DFT results

Q: What does r²SCAN give for the (100) surface plane of phase III TlNO$_3$ (terminated by 2 O over N, from the bulk band edges)?
A: The electron affinity is 3.5 eV.

Q: What does r2SCAN+rVV10 give for the (111) surface of La2AlSb4 (P-4m2) (ending in half a plane of Al over La)?
A: The tensile surface stress averaged over directions is 0.6 N/m.

Task: estimate the r2SCAN+rVV10 result for the (100) surface plane of USbTe (P4/nmm, No. 129) (terminated by a half layer of USbTe over USbTe).
Answer: surface energy 1.1 J/m2

Q: What does r2SCAN with HSE06 band edges give for P on Si's site in chalcopyrite BeSiN2 (I-42d)?
A: The transition level above valence band (+1/0) is 4.80 eV and the transition level below conduction band (+1/0) is 0.07 eV.

Q: What does r²SCAN give for the (101) surface plane of Ta$_2$Ru (I4/mmm, No. 139) (terminated by a half layer of Ru over Ta)?
A: The tensile surface stress averaged over directions is 3.1 N/m.

Task: estimate the r2SCAN+rVV10 result for orthorhombic TlI.
Answer: nearest neighbours (Tl–I) 3.32 Å

Q: What does r2SCAN with HSE06 band edges give for Ca replacing Ag in Ag$_2$SO$_3$ (P2$_1$/c, No. 14) (Wyck. 4e, frac. coords 0.07 0.02 0.2, defect's lowest-energy growth limit) (remark: further charges may be stable)?
A: The formation energy with Fermi level in mid gap is 2.80 eV.

Q: What does r2SCAN with HSE06 band edges give for Mg replacing Na in Rb$_2$NaHoF$_6$ (I4/m, No. 87) (remark: further charges may be stable; 4f levels left out)?
A: The transition level above valence band (+1/0) is 8.10 eV and the transition level below conduction band (+1/0) is 0.79 eV.

Q: What does r2SCAN+rVV10 give for the (103) surface plane of AgIn$_2$AsSe$_2$ (I-4m2, No. 119) (terminated by a half layer of AsSe$_2$ over AgIn$_2$)?
A: The work function is 4.6 eV.

Task: estimate the r²SCAN result for the (010) surface plane of Tl$_2$PbCu(NO$_2$)$_6$ (Fmmm, No. 69) (terminated by a half layer of Tl$_2$O$_4$ over N, from the bulk band edges).
Answer: ionization potential 5.4 eV

Q: What does r²SCAN give for the (10-11) surface plane of β-AgBiSe$_2$ (terminated by a half layer of Bi over Se)?
A: The surface energy is 0.4 J/m2.

Q: What does r2SCAN with HSE06 band edges give for F replacing O in MgZnO$_2$ (P3m1, No. 156) (1a site, fractional coordinates 0, 0, 0.61, growth limit where the defect forms most readily)?
A: The formation energy with Fermi level at valence band top (charge +1) is -1.94 eV, the formation energy with Fermi level at valence band top (charge 0) is 1.52 eV and the formation energy with Fermi level at valence band top (charge -1) is 5.67 eV.

Task: estimate the r²SCAN result for a configurationally random alloy of Au$_{0.476}$Pt$_{0.524}$Al$_2$ (Fm-3m, No. 225).
Answer: volume 18 Å³/atom

Q: What does r²SCAN give for Sr$_3$Ga$_2$P$_4$ (C2/c, No. 15)?
A: The volume is 25 Å³/atom.

Task: estimate the r2SCAN+rVV10 result for the (100) surface plane of SrAs$_2$O$_4$ (C2, No. 5) (terminated by 2 As over 2 O).
Answer: outer atoms move out from slab middle (As) 0.01 Å

Task: estimate the r²SCAN result for an isolated Cu solute atom in ZrAl$_8$C$_7$ (R-3m, No. 166) (remark: it replaces Al; with a chemical potential of -0.39 eV for the replaced atom).
Answer: heat of solution from its element 2.52 eV

Task: estimate the r²SCAN result for the (11-1) surface plane of AuPO$_4$ (C2/c, No. 15) (terminated by O (out of PO$_2$) over PO (out of PO$_2$) and O, from the bulk band edges).
Answer: ionization potential 8.1 eV

Task: estimate the r2SCAN+rVV10 with HSE06 band edges result for the Te vacancy in Ca$_3$SnTe$_4$ (P4/mmm, No. 123) (1d (0.5, 0.5, 0.5), growth limit minimizing the defect's ΔH$_f$).
Answer: formation energy with Fermi level at valence band top (charge +2) 1.93 eV, formation energy with Fermi level at valence band top (charge 0) 2.52 eV, formation energy with Fermi level at valence band top (charge -1) 3.30 eV and formation energy with Fermi level at valence band top (charge -2) 4.20 eV

Q: What does r²SCAN give for the (100) surface plane of Sr$_5$Co$_2$N$_4$ (P4/ncc, No. 130) (terminated by a half layer of Sr over SrN)?
A: The outer atoms move out from slab middle (Sr) is -0.29 Å.

Q: What does r2SCAN+rVV10 with HSE06 band edges give for the As vacancy in MgCdSn$_2$As$_4$ (I-4, No. 82) (remark: further charges may be stable)?
A: The unpaired electrons (charge +1) is 0.00, the unpaired electrons (charge 0) is 1 and the unpaired electrons (charge -1) is 0.00.

Task: estimate the HSE result for interstitial F in InGaZnO$_4$ (P2/m, No. 10) (atomically ordered alloy) (remark: F_i can rearrange into a lower defect; shallow levels aren't counted).
Answer: highest stable charge 2 e and lowest stable charge -1 e

Task: estimate the r2SCAN+rVV10 with HSE06 band edges result for La replacing Sr in SrTe$_2$F$_{10}$ (C2/c, No. 15) (at the allowed chemical potentials that minimize its formation energy).
Answer: formation energy with Fermi level at valence band top (charge +1) -2.54 eV, formation energy with Fermi level at valence band top (charge 0) 2.10 eV and formation energy with Fermi level at valence band top (charge -1) 6.45 eV

Task: estimate the PBE0 result for the Sr–H complex (Sr$_\text{Hf}$–H$_\text{i}$) in HfZrO$_4$ (Pc, No. 7) (atomically ordered alloy) (remark: the host may rearrange around Sr_Hf–H_i(+2); the host may rearrange around Sr_Hf–H_i(+1)).
Answer: transition level above valence band (+2/+1) 0.99 eV

Task: estimate the r2SCAN+rVV10 with HSE06 band edges result for Ag on In's site in AgIn2SbTe2 (Cmc21) (in the growth that favours it most) (remark: further charges may be stable).
Answer: formation energy with Fermi level in mid gap 0.68 eV